Computed values

We ran DFT-PBEsol on a (111) superlattice of perovskite CaTiO3 and CaZrO3 (1 and 1 cation planes in turn, stress-free, space group P21/c, pseudocubic axes a ≤ b ≤ c) (remark: not checked against measurements) and found that its unit-cell dimension a is 3.892 Å, its lattice constant b is 3.904 Å, its length of lattice vector c is 3.904 Å, its cell volume divided by the number of formula units is 59.30 Å^3, its average inter-octahedral bond angle at the shared anions is 149.0 degrees and its maximum deviation of the cell angles from 90° is 1.6 degrees. We ran DFT (LDA) on cubic rocksalt (B1) AlN with strontium and hafnium substituting 8.33% and 8.33% of the cations, respectively (stress-free, one quasi-random Al40Sr4Hf4N48 cell) (remark: not checked against measurements) and found that its a-axis length is 4.197 Å. When Ca/Zr co-doped BaTiO3 perovskite (2 Ca replacing Ba and 2 Zr replacing Ti per 8 f.u.) (one quasi-random cell, stress-free, space group Cm, pseudocubic axes a ≤ b ≤ c) is calculated with DFT-PBEsol (remark: not checked against measurements; its symmetry isn't settled), the unit-cell dimension a is 3.979 Å, the lattice constant b is 3.979 Å, the length of lattice vector c is 4.123 Å, the cell volume divided by the number of formula units is 65.29 Å^3, the average inter-octahedral bond angle at the shared anions is 170.8 degrees and the maximum deviation of the cell angles from 90° is 0.4 degrees. We ran DFT (LDA) on a perovskite superlattice with SrTiO3 and SrZrO3 layered parallel to the (110) plane (2 and 2 cation planes in turn, stress-free, space group Pc, pseudocubic axes a ≤ b) (remark: not checked against measurements) and found that its unit-cell dimension a is 3.952 Å, its lattice constant b is 3.952 Å, its length of lattice vector c is 3.993 Å, its cell volume divided by the number of formula units is 62.36 Å^3, its average inter-octahedral bond angle at the shared anions is 160.0 degrees and its maximum deviation of the cell angles from 90° is 0.1 degrees. When zinc-blende-type BeO alloyed with Zn at a cation fraction of 4.17% (stress-free, one quasi-random Be46Zn2O48 cell) is calculated with DFT-r2SCAN (remark: not checked against measurements), the a-axis length is 3.830 Å. We ran DFT-r2SCAN on zinc-blende-type AlN alloyed with B and Y at cation fractions of 4.17% and 4.17%, respectively (stress-free, one quasi-random Al44B2Y2N48 cell) (remark: not checked against measurements) and found that its a-axis length is 4.378 Å. We ran DFT-PBEsol on hexagonal Zn0.67Mg0.33O (layered, basal planes fixed flat) with 8.33% Li cation-site occupancy and a compensating O-site vacancy fraction of 4.17% (stress-free, one quasi-random Zn28Mg16Li4O46 cell) (remark: not checked against measurements) and found that its a-axis length is 3.457 Å and its unit-cell dimension along the c axis is 4.331 Å. We ran DFT (LDA) on polar orthorhombic (Pca21) ZrO2 with Na on 6.25% of the cation sites and compensating vacancies on 4.69% of the O sites (stress-free, one quasi-random Zr30Na2O61 cell) (remark: not checked against measurements) and found that its a-axis length is 5.187 Å, its b is 5.024 Å and its unit-cell dimension along the c axis is 5.082 Å. We ran DFT (LDA) on rock salt GaN with Mg on 12.5% of the cation sites and Mo on 4.17% of the cation sites (stress-free, one quasi-random Ga40Mg6Mo2N48 cell) (remark: not checked against measurements) and found that its a-axis length is 4.210 Å. When GaN in the flat-layer P6_3/mmc-type hexagonal structure (planarity imposed), 16.7% of cation sites occupied by In (clamped to the wurtzite phase's (0001) plane at -1% biaxial strain, one quasi-random Ga40In8N48 cell) is calculated with r2SCAN+rVV10 (remark: not checked against measurements), the a-axis length is 3.204 Å and the unit-cell dimension along the c axis is 5.324 Å. When rock salt AlN with Be on 8.33% of the cation sites and Hf on 8.33% of the cation sites (stress-free, one quasi-random Al40Be4Hf4N48 cell) is calculated with r2SCAN+rVV10 (remark: not checked against measurements), the a-axis length is 4.090 Å. When layered hexagonal (held flat) AlN with Zn on 12.5% of the cation sites and Ge on 12.5% of the cation sites (stress-free, one quasi-random Al36Zn6Ge6N48 cell) is calculated with DFT-PBEsol (remark: not checked against measurements), the a-axis length is 3.312 Å and the unit-cell dimension along the c axis is 4.266 Å. When perovskite BaTiO3 with 2 K on the Ba site and 2 Nb on the Ti site in 8 formula units (one quasi-random cell, stress-free, space group Cm, pseudocubic axes a ≤ b ≤ c) is calculated with DFT-PBEsol (remark: not checked against measurements), the unit-cell dimension a is 3.981 Å, the lattice constant b is 3.981 Å, the length of lattice vector c is 4.033 Å, the cell volume divided by the number of formula units is 63.93 Å^3, the average inter-octahedral bond angle at the shared anions is 172.9 degrees and the maximum deviation of the cell angles from 90° is 0.1 degrees. We ran RPBE on InP (indium phosphide) in P6_3mc (wurtzite structure) and found that its unit cell dimension a is 4.248 Å and its length of lattice vector c is 6.967 Å. We ran DFT (LDA) on polar orthorhombic (Pca21) ZrO2 with Ca on 3.12% of the cation sites and W on 3.12% of the cation sites (stress-free, one quasi-random Zr30CaWO64 cell) (remark: not checked against measurements) and found that its a-axis length is 5.214 Å, its b is 5.019 Å and its unit-cell dimension along the c axis is 5.036 Å. We ran DFT (LDA) on zinc-blende-type GaN alloyed with Fe at a cation fraction of 8.33% (stress-free, one quasi-random Ga44Fe4N48 cell) (remark: not checked against measurements; an electronic state is unsure) and found that its a-axis length is 4.455 Å. We ran DFT-PBEsol on La-doped rocksalt Zn0.67Mg0.33O with La on 8.33% of cation sites and charge-compensating cation vacancies on 4.17% (stress-free, one quasi-random Zn26Mg16La4O48 cell) (remark: not checked against measurements) and found that its a-axis length is 4.356 Å. We ran DFT (LDA) on a perovskite (BaTiO3)_8 cell with 1 H inserted interstitially and Al occupying 1 of the Ti positions (lowest arrangement found, stress-free, space group P1, pseudocubic axes a ≤ b ≤ c) (remark: not checked against measurements) and found that its unit-cell dimension a is 3.916 Å, its lattice constant b is 3.953 Å, its length of lattice vector c is 3.967 Å, its cell volume divided by the number of formula units is 61.41 Å^3, its average inter-octahedral bond angle at the shared anions is 175.0 degrees and its maximum deviation of the cell angles from 90° is 0.4 degrees. We ran DFT (LDA) on Hf-doped rocksalt Zn0.67Mg0.33O with Hf on 4.17% of cation sites and charge-compensating cation vacancies on 4.17% (stress-free, one quasi-random Zn28Mg16Hf2O48 cell) (remark: not checked against measurements) and found that its a-axis length is 4.213 Å. We ran DFT-PBEsol on cubic rocksalt (B1) GaN with zinc and molybdenum substituting 25% and 8.33% of the cations, respectively (stress-free, one quasi-random Ga32Zn12Mo4N48 cell) (remark: not checked against measurements) and found that its a-axis length is 4.278 Å. When Y-doped rocksalt ZnO with Y on 12.5% of cation sites and charge-compensating cation vacancies on 6.25% (stress-free, one quasi-random Zn39Y6O48 cell) is calculated with r2SCAN+rVV10 (remark: not checked against measurements), the a-axis length is 4.340 Å. We ran DFT (LDA) on BaZrO3 perovskite (1 Ba_Zr + 1 O vacancy per 8 f.u.) (lowest arrangement found, stress-free, space group P1, pseudocubic axes a ≤ b ≤ c) (remark: not checked against measurements) and found that its unit-cell dimension a is 4.152 Å, its lattice constant b is 4.184 Å, its length of lattice vector c is 4.188 Å, its cell volume divided by the number of formula units is 72.74 Å^3, its average inter-octahedral bond angle at the shared anions is 165.0 degrees and its maximum deviation of the cell angles from 90° is 0.4 degrees. We ran r2SCAN+rVV10 on (B, N)-codoped rock-salt MgO (2 B replacing Mg, 2 N replacing O, 16 formula units) (lowest arrangement found, stress-free, space group Cc, pseudocubic axes a ≤ b ≤ c) (remark: not checked against measurements; the rock-salt cell is probably only metastable) and found that its unit-cell dimension a is 4.193 Å, its lattice constant b is 4.215 Å, its length of lattice vector c is 4.217 Å, its cell volume divided by the number of formula units is 18.63 Å^3 and its maximum deviation of the cell angles from 90° is 0.7 degrees. When polar orthorhombic (Pca21) HfO2 with Sc on 12.5% of the cation sites and Mo on 6.25% of the cation sites (stress-free, one quasi-random Hf26Sc4Mo2O64 cell) is calculated with DFT (LDA) (remark: not checked against measurements), the a-axis length is 5.179 Å, the b is 4.961 Å and the unit-cell dimension along the c axis is 4.987 Å. We ran DFT (LDA) on Ba-substituted rocksalt CaO (1 Ba_Ca per 16-f.u. cell) (stress-free, space group Im-3m, pseudocubic axes a ≤ b ≤ c) (remark: not checked against measurements) and found that its unit-cell dimension a is 4.762 Å, its lattice constant b is 4.762 Å, its length of lattice vector c is 4.762 Å and its cell volume divided by the number of formula units is 27.00 Å^3. When cubic rocksalt (B1) AlN with lithium and phosphorus substituting 16.7% and 16.7% of the cations, respectively (stress-free, one quasi-random Al32Li8P8N48 cell) is calculated with DFT-PBEsol (remark: not checked against measurements), the a-axis length is 4.066 Å. When Ge-doped rocksalt Zn0.67Mg0.33O with Ge on 4.17% of cation sites and charge-compensating cation vacancies on 4.17% (stress-free, one quasi-random Zn28Mg16Ge2O48 cell) is calculated with DFT-PBEsol (remark: not checked against measurements), the a-axis length is 4.243 Å. When wz-AlN:Ga,Gd with 4.17% Ga and 4.17% Gd as percentages of all cation sites (stress-free, one quasi-random Al44Ga2Gd2N48 cell) is calculated with DFT (LDA) (remark: not checked against measurements), the a-axis length is 3.121 Å and the unit-cell dimension along the c axis is 4.987 Å. We ran DFT-PBEsol on zinc-blende-type GaN alloyed with Be and Ge at cation fractions of 8.33% and 8.33%, respectively (stress-free, one quasi-random Ga40Be4Ge4N48 cell) (remark: not checked against measurements) and found that its a-axis length is 4.452 Å. When zinc blende ZnO doped with Ga on 12.5% of cation sites, charge-compensated by cation vacancies on 6.25% of cation sites (stress-free, one quasi-random Zn39Ga6O48 cell) is calculated with DFT-r2SCAN, the a-axis length is 4.547 Å. We ran r2SCAN+rVV10 on ZnO in the flat-layer P6_3/mmc-type hexagonal structure (planarity imposed), 8.33% of cation sites occupied by Cd (clamped to the wurtzite phase's (0001) plane at -3% biaxial strain, one quasi-random Zn44Cd4O48 cell) (remark: not checked against measurements) and found that its a-axis length is 3.159 Å and its unit-cell dimension along the c axis is 5.646 Å. We ran DFT-r2SCAN on zinc-blende-type ZnO alloyed with Na and In at cation fractions of 25% and 25%, respectively (stress-free, one quasi-random Zn24Na12In12O48 cell) (remark: not checked against measurements) and found that its a-axis length is 4.770 Å.